Calculated properties

| Compound | Space group | Method | Result |
|---|---|---|---|
| tetragonal Sr2CuTe2F2 | P-4m2 | DFT (r2SCAN) | 450 nm reflectance 13 %; 550 nm reflectance 13 %; 633 nm reflectance 8 %; 650 nm reflectance 7 % |
| CrH16C8O2Br2 | P-1 | r²SCAN+rVV10 | size of the O NMR quadrupolar coupling C_Q 12.4 MHz; highest pure quadrupole resonance frequency of oxygen 3.45 MHz; Br-site V_zz 13.0 ×10²¹ V/m²; (V_xx − V_yy)/V_zz at the Br site 0.77; size of the Br NMR quadrupolar coupling C_Q 96.7 MHz; highest pure quadrupole resonance frequency of bromine 53.0 MHz |